Calculated properties

amorphous InGaZnO4 generated with a cooling rate of 270 K/ps, Ga atom (neighbours O at 1.81, 1.87 and 1.92 Å; H at 1.62 Å; nearest metal Zn at 2.68 Å; 1.62 Å from the defect) at an O vacancy holding one H (charge -1; as H on metal; the missing O was bonded to 1 In, 1 Ga and 2 Zn; nearest metals Zn at 1.7 Å, Zn at 1.8 Å, Ga at 1.8 Å, In at 2.6 Å and Zn at 3.3 Å)
functional: r²SCAN
remark: such values missed their lab check; a learned potential made the glass; it may ionize in a larger cell; metals trap two of the electrons, and in HSE06 such forms are almost never as stable as charge +1
gallium-71 quadrupolar coupling C_Q: 19.8 MHz
asymmetry ηQ of the quadrupole coupling tensor: 0.74